Calculated properties

At the DFT (r2SCAN) level, ZrTi₂N₃ [P4/mmm] shows a density of states within about 0.4 eV of the Fermi energy of 0.398 states/eV per atom.
At the HSEsol level, Co₂AgAl₂ [C2/m] shows a density of states within about 0.4 eV of the Fermi energy of 0.215 states/eV per atom, a spin polarization ratio near the Fermi energy of 12.06 % and a highest spin magnetic moment among all atomic sites of 1.925 μ_B.
At the DFT (LDA) level, W₄Nb₇Mo [I4/mmm] shows a density of states within about 0.4 eV of the Fermi energy of 0.799 states/eV per atom.
According to hybrid DFT (HSE06), Ti₂IrPtGe₂ [P4̄m2] has a density of states within about 0.4 eV of the Fermi energy of 0.689 states/eV per atom.
At the DFT (r2SCAN) level, IrPt₂Al₂ [C2/m] shows a density of states within about 0.4 eV of the Fermi energy of 0.227 states/eV per atom and a maximum zone-centre vibrational frequency of the computational cell of 410.4 cm⁻¹.
According to HLE17, ZrNbSn [I4/mmm] has a density of states within about 0.4 eV of the Fermi energy of 0.687 states/eV per atom.
At the DFT (PBEsol) level, AgGeSeS₂ [C2/m] shows a density of states within about 0.4 eV of the Fermi energy of 0.422 states/eV per atom.
According to DFT (PBEsol), MnFe₃Ni₂Ge₂ [Fmmm] has a density of states within about 0.4 eV of the Fermi energy of 0.699 states/eV per atom, a spin polarization ratio near the Fermi energy of -28.36 %, a VRH shear modulus G of 71.10 GPa, a Young's modulus E in the Hill approximation of 191.1 GPa, a maximum zone-centre vibrational frequency of the computational cell of 305.2 cm⁻¹ and a highest spin magnetic moment among all atomic sites of 2.623 μ_B.